Computed values

Crystal & System & Method & Mean length of the stretching bonds [Å] \\
\hline
α-cristobalite SiO$_{2}$(101) with a single-silanol density of 4.9 nm⁻² & band of the symmetric Si-C stretch of CH3 bonded to Si (mixed with the symmetric Si-O stretch of O bonded to two Si; one mode per cell) at the reacting site before the step O-SiMe3* + SiH2Cl2 → O-SiH2Cl* + SiMe3Cl (earlier: SiMe3(NMe2) binds at O-H and loses NMe2 as HNMe2), computational cell 1.6 nm² in area & rev-vdW-DF2 & 1.871 \\